Simulation summary

r2SCAN+rVV10 predicts that CuHg2GaS4 (I-42m) has a mass density of 6.33 g/cc, an energy above the convex hull of competing phases of 37 meV atom⁻¹ and an E_coh of 3.06 eV/atom.